Simulation summary

formula  space group  system  method  remark  ΔE_sub [eV]
monoclinic SrB2F8  C2/m, No. 12  point defect Si_B, substituted fraction x = 1/8  DFT-HSE06  doubtful: it includes the strain energy of another functional's geometry  2.35
monoclinic YNi3  C2/m, No. 12  point defect Ta_Y (16-fold site), substituted fraction x = 1/9  DFT-PBEsol  -  0.87
hexagonal Mo3C2Si  P63/mmc, No. 194  point defect W_Mo (6-fold site), substituted fraction x = 1/24  DFT-r2SCAN  doubtful: the cells may differ in a second way, such as a distortion that only some of them made, so their differences needn't come from the stated change  0.18
Nb5Ge2Sb  Fmmm  As substituting for Sb, 1 in 4  rev-vdW-DF2  doubtful: it includes the strain energy of another functional's geometry  -0.72